Simulation summary

AlN:In,Gd (16.7 and 16.7 cat%, respectively), layered hexagonal structure with the layers fixed flat, fully relaxed, single Al32In8Gd8N48 SQS by r²SCAN+rVV10 (remark: not checked against measurements) => total energy relative to the wurtzite structure 283.2 meV per formula unit
HCl-mediated Al–N bond scission in the AlN model cluster AlCl2(H2O)-NHAl(OH)2(H2O) in water, via initial addition of the incoming ligand to the metal, 1 M etchant as a preformed complex, 3 added explicit waters by ωB97M-V/SMD//B3LYP-D4 (remark: this method missed its lab check; a structure keeps a stray imaginary mode; the metal has fewer neighbors than in many solids, so may react far more easily than its film; the metal may hold too few waters; ωB97M-V's barriers on metals are below measured ones; forms with a further bridge, which can be much lower, were left out) => electronic part (gas phase) of the Gibbs activation barrier at 25 °C 60.6 kJ/mol, implicit solvation contribution to the free energy barrier at 25 °C 25.1 kJ/mol, ZPE correction to the activation free energy at 25 °C -6.2 kJ/mol, thermal correction to ΔH‡ at 25 °C (ZPE not included) -0.8 kJ/mol, activation entropy term −TΔS‡ at 25 °C 3.5 kJ/mol
subsurface interstitial H under the stepped Rh(211) surface, the most weakly bound atom of an adsorbed layer of 9.9 H atoms/nm² (7 per cell), with the others left on the surface, most stable site 2.15 to 4.3 Å deep by rev-vdW-DF2 => vertical position of H above the clean surface's outermost atoms -3.74 Å, r(H–nearest Rh) 1.93 Å, shortest distance from this hydrogen atom to another hydrogen atom of the layer 4.55 Å, Bader charge on H -0.06 e
HCOO on ruthenium(10-15) with a Me-amd precoverage of 2.4 per nm², 1.69 nm² cell, Me-amd: N,N'-dimethylacetamidinate by rev-vdW-DF2 => shortest O-Ru distance (adsorbate O, surface Ru) 2.12 Å, largest O-C bond length inside the adsorbate 1.27 Å, C–H bond length in the adsorbate 1.11 Å
gaseous HfCl2(NEt2), name: dichloro(diethylamido)hafnium by G0W0@ωB97X-D3(BJ)//ωB97X-D3(BJ) (remark: not checked against measurements) => binding energy of occupied level 1, counted from the highest, with levels of like energy grouped 7.0 eV, binding energy of occupied level 2, counted from the highest, with levels of like energy grouped 9.1 eV, binding energy of occupied level 3, counted from the highest, with levels of like energy grouped 11.3 eV, binding energy of occupied level 4, counted from the highest, with levels of like energy grouped 11.6 eV, binding energy of occupied level 5, counted from the highest, with levels of like energy grouped 11.8 eV, binding energy of occupied level 6, counted from the highest, with levels of like energy grouped 12.1 eV
rs-Zn0.67Mg0.33O with 8.33% In and 4.17% charge-compensating vacancies on the cation sites, fully relaxed, single Zn26Mg16In4O48 SQS by HSE06 on r²SCAN+rVV10 geometries (remark: this method missed its lab check) => calculated energy band gap (counting any defect levels) 3.3 eV
O vacancy decorated with 2 H atoms near the amorphous Al2O3/amorphous SiO2 interface, distance from interface 1 into the amorphous Al2O3: 5.2 Å by r²SCAN (remark: one site in one model; a nearby site is lower; a lower state of another sort isn't counted; includes a wider rearrangement of the stack; a lower structure may be missing; the passivant doesn't stay bonded at the defect; an unsure charge correction; not checked against measurements) => total binding energy with respect to 2 isolated H atoms (positive = stable), Fermi level at the a-Al2O3 valence band edge 8.50 eV
bare θ-TaN(0001), ending in Ta, O atom (in CH3O; bonded to C, and to 3 Ta of the surface) of reacted MeOH (split into CH3O (on Ta) and H (on Ta)), adsorbed at an areal density of 1.12/nm² by r²SCAN on r²SCAN+rVV10 geometries (remark: the surface is metastable, as it has a lower form; other products may be lower) => ground-state q_Bader(O) -1.25 e, Bader charge on core-ionised O, counting the hole's positive charge -0.79 e, increase in the adsorbate's Bader electron population with the core hole (an overestimate of the charge transfer) 0.42
bare NiSi(010), in the setting Pnma, whose b is the shortest axis, Hf atom (bonded to 4 N) of intact adsorbed Hf(NEtMe)4, coverage 0.44 per nm² by PBEsol ΔSCF on r²SCAN+rVV10 geometries (remark: its lab check passed, but had no case like this; the thin slab distorts; the surface is metastable, as it has a lower form; its calibration, in a metal, may not carry over; less sure for a transition metal in a compound) => Hf 4f7/2 binding energy (referenced to the Fermi level, calibrated to one measured line) 16.11 eV
reaction ScCp2Cl* → Sc(cyclo[CCHCHCHCH])CpCl* + H* on Al/Sc-terminated Al3Sc(111) precovered with 3.4 CH3CH(CH2)CH3 per nm², surface cell area 2.03 nm² by r²SCAN+rVV10//rev-vdW-DF2 (remark: the same calculation in rev-vdW-DF2 missed its lab check on clean surfaces' barriers; it binds differently on the clean surface) => change in apparent activation energy relative to the clean surface, both measured from the gas phase 1.89 eV
pristine copper (100) substrate, C atom (bonded to 2 C and N, and to Cu of the surface) of intact adsorbed aniline, adsorbed at an areal density of 0.99/nm² by r²SCAN ΔSCF on r²SCAN+rVV10 geometries (remark: not checked against measurements) => core-level C 1s binding-energy shift (relative to C bonded to N and 2 C in gaseous aniline, after adding the adsorbate-free surface's work function) -0.91 eV, initial-state part of the C 1s shift (relative to C bonded to N and 2 C in gaseous aniline, after adding the adsorbate-free surface's work function) 2.34 eV, final-state (screening) part of the C 1s shift (relative to C bonded to N and 2 C in gaseous aniline, after adding the adsorbate-free surface's work function) -3.25 eV
monoclinic HfO2 (space group P21/c), La on Hf's site next to interstitial Li, charge +2, spin 1, about C1 symmetry, nucleus: O with 3 Hf at 2.11 to 2.26 Å, 1 O at 2.22 Å and 1 Li at 2.26 Å, 2.22 Å from the atom with the most spin by HSE => PAW-sphere p spin population of the atom 0.356 electrons
heavily Bi-doped Si3Ge (P-4m2) with 1.04% substitution on the Si sublattice (3.8×10²⁰ cm⁻³), ordered (non-random) alloy, ordered array of neutral dopants, site adjacent to 2 Si and 2 Ge atoms, undoped-host r2SCAN cell, site point group C2v, SOC off by LAK on r²SCAN geometries (remark: the same calculation in HSE06 missed its lab check; another form is close in energy, and other methods may prefer it) => calculated electron-induced band gap change in the pristine host (jellium model, equal carrier density) 0.003 eV
near-interface O vacancy in HfO2/SiO2/strained Si0.75Ge0.25(001) (in-plane lattice constant of Si), 0.7 Å into the amorphous SiO2 from interface 1, the upper (001) face of Si0.75Ge0.25 against SiO2, total charge 0, reaction: Si-Si + HF → Si-F + H-Si by r²SCAN+rVV10 (remark: one path at one site in one model; the products have a lower arrangement; not checked against measurements) => E_FS relative to neutral site + HF(g) -2.09 eV
α-GaN, B atom occupying a Ga lattice site next to a Mn atom occupying a Ga lattice site, charge +1, C1 symmetry, local vibrational mode: the 3rd highest of 10 by r²SCAN (remark: may lie within the host's longitudinal optical band) => kinetic energy distribution (KED) fraction for the B atom in the defect 0.35, fraction of the mode's kinetic energy on an N atom 1.65 Å from the defect's B (larger fraction of 2 such atoms) 0.14, mode kinetic energy fraction on N at 1.67 Å from the defect's B 0.14, mode kinetic energy fraction on N at 1.65 Å from the defect B atom (lower value of 2 such neighbors) 0.04, inclination to the c axis of the motion of the boron atom in the defect 79 deg
In dangling bond (backed by two P and one O) with added OH near the interface of Al2O3 on In-terminated InP(001), interface 1 (cation-terminated upper (001) face of InP under Al2O3), 0.4 Å into InP by r²SCAN (remark: one site in one model; shallow levels aren't counted; a lower structure may be missing; the passivant also bonds to other atoms) => q (E_VBM ≤ E_F ≤ E_CBM, InP) 0.00 e